According to MACE-MPA-0 (machine-learned potential), Cd6MgSe5Te2 (space group R3m, no. 160) has an elastic stiffness c44 of 11.16 GPa, a Poisson's ratio (Hill) of 0.345, a longitudinal sound speed in the polycrystalline material of 3.307 km/s, a transverse acoustic velocity vT in polycrystalline form of 1.608 km/s and a Debye temperature ΘD from the average sound velocity of 169.8 K. At the PET-OMAD-S (machine-learned potential) level, InGaAsBi (space group P3m1, no. 156) shows an elastic stiffness c44 of 16.52 GPa, a Poisson's ratio (Hill) of 0.313, a longitudinal sound speed in the polycrystalline material of 3.327 km/s, a transverse acoustic velocity vT in polycrystalline form of 1.735 km/s and a Debye temperature ΘD from the average sound velocity of 186.3 K. According to DFT (PBEsol), TlCs4I5 (space group I4, no. 79) has an elastic stiffness c44 of 2.05 GPa, a max. Γ phonon freq. (computed cell) of 72.59 cm^-1, a Poisson's ratio (Hill) of 0.310, a longitudinal sound speed in the polycrystalline material of 1.937 km/s, a transverse acoustic velocity vT in polycrystalline form of 1.016 km/s and a Debye temperature ΘD from the average sound velocity of 90.17 K. At the MACE-MPA-0 (machine-learned potential) level, Al3CoRe2 (space group P4/mmm, no. 123) shows an elastic stiffness c44 of 130.9 GPa and a Poisson's ratio (Hill) of 0.384. At the MACE-MPA-0 (machine-learned potential) level, AgPdYGe2 (space group I-4m2, no. 119) shows an elastic stiffness c44 of 33.26 GPa, a Poisson's ratio (Hill) of 0.347, a longitudinal sound speed in the polycrystalline material of 4.174 km/s, a transverse acoustic velocity vT in polycrystalline form of 2.020 km/s and a Debye temperature ΘD from the average sound velocity of 252.8 K. According to PET-OMat-S (machine-learned potential), Cd6HgS6Se (space group R3m) has an elastic stiffness c44 of 14.90 GPa, a Poisson's ratio (Hill) of 0.349, a longitudinal sound speed in the polycrystalline material of 3.820 km/s, a transverse acoustic velocity vT in polycrystalline form of 1.841 km/s and a Debye temperature ΘD from the average sound velocity of 206.0 K. According to PET-OMat-S (machine-learned potential), SnScTe (space group P4/nmm, no. 129) has an elastic stiffness c44 of 25.72 GPa, a Poisson's ratio (Hill) of 0.259, a longitudinal sound speed in the polycrystalline material of 3.925 km/s, a transverse acoustic velocity vT in polycrystalline form of 2.238 km/s and a Debye temperature ΘD from the average sound velocity of 252.3 K. At the SevenNet-0 (machine-learned potential) level, ZnY5 (space group P4/mmm, no. 123) shows an elastic stiffness c44 of 4.36 GPa, a Poisson's ratio (Hill) of 0.430, a longitudinal sound speed in the polycrystalline material of 3.372 km/s, a transverse acoustic velocity vT in polycrystalline form of 1.182 km/s and a Debye temperature ΘD from the average sound velocity of 129.5 K. At the PET-OMat-S (machine-learned potential) level, IrPdGe (space group P6_3mc, no. 186) shows an elastic stiffness c44 of 48.65 GPa, a Poisson's ratio (Hill) of 0.374, a longitudinal sound speed in the polycrystalline material of 4.184 km/s, a transverse acoustic velocity vT in polycrystalline form of 1.875 km/s and a Debye temperature ΘD from the average sound velocity of 252.5 K. At the DFT (PBEsol) level, ordered Mg0.5Zn0.5Cu (space group Fm-3m, no. 225) (constrained to the MgAg2Zn lattice) shows an elastic stiffness c44 of 13.31 GPa and a longitudinal sound speed in the polycrystalline material of 2.991 km/s. According to PET-OMAD-S (machine-learned potential), SnGeSi4 (space group I-4m2, no. 119) has an elastic stiffness c44 of 45.76 GPa, a Poisson's ratio (Hill) of 0.283, a theoretical Vickers hardness (Hv, empirical model) of 5.646 GPa, a longitudinal sound speed in the polycrystalline material of 5.757 km/s, a transverse acoustic velocity vT in polycrystalline form of 3.166 km/s and a Debye temperature ΘD from the average sound velocity of 372.0 K. At the DFT (r2SCAN) level, Ag2HgSiTe4 (space group I-42m) shows an elastic stiffness c44 of 20.16 GPa, a max. Γ phonon freq. (computed cell) of 343.6 cm^-1, a Poisson's ratio (Hill) of 0.353, a longitudinal sound speed in the polycrystalline material of 3.188 km/s, a transverse acoustic velocity vT in polycrystalline form of 1.518 km/s and a Debye temperature ΘD from the average sound velocity of 160.9 K. According to PET-OMAD-S (machine-learned potential), Ag2LaSrP2 (space group P-3m1, no. 164) has an elastic stiffness c44 of 38.57 GPa, a Poisson's ratio (Hill) of 0.251, a longitudinal sound speed in the polycrystalline material of 4.416 km/s, a transverse acoustic velocity vT in polycrystalline form of 2.545 km/s and a Debye temperature ΘD from the average sound velocity of 299.1 K. At the DFT (r2SCAN) level, AuPdBa2P2 (space group P-6m2, no. 187) shows an elastic stiffness c44 of 31.57 GPa, a Poisson's ratio (Hill) of 0.279, a longitudinal sound speed in the polycrystalline material of 4.059 km/s, a transverse acoustic velocity vT in polycrystalline form of 2.246 km/s and a Debye temperature ΘD from the average sound velocity of 254.4 K. According to DFT (PBEsol), Pb2Pt (space group Fm-3m, no. 225) has an elastic stiffness c44 of 10.40 GPa, a Poisson's ratio (Hill) of 0.410, a longitudinal sound speed in the polycrystalline material of 2.794 km/s, a transverse acoustic velocity vT in polycrystalline form of 1.091 km/s and a Debye temperature ΘD from the average sound velocity of 125.6 K. At the PET-OMat-S (machine-learned potential) level, GaPtHf (space group P-6m2, no. 187) shows an elastic stiffness c44 of 47.72 GPa, a max. Γ phonon freq. (computed cell) of 232.7 cm^-1, a Poisson's ratio (Hill) of 0.346, a longitudinal sound speed in the polycrystalline material of 3.716 km/s, a transverse acoustic velocity vT in polycrystalline form of 1.803 km/s and a Debye temperature ΘD from the average sound velocity of 232.7 K.